When HfO2: polar orthorhombic HfO2 with 2 Si and 2 H added, and 2 Hf removed, structure a7e89c is calculated with PBEsol, the energy relative to the initial configuration is -2.37 eV.
When Si: the Si(001) surface with 1 B and 1 C added, structure 9dd820 is calculated with r2SCAN meta-GGA, the energy relative to the initial configuration is -0.37 eV.
When GaN: GaN with 3 N removed, in charge state +2, structure 29d773 is calculated with PBEsol, the energy relative to the initial configuration is -0.37 eV.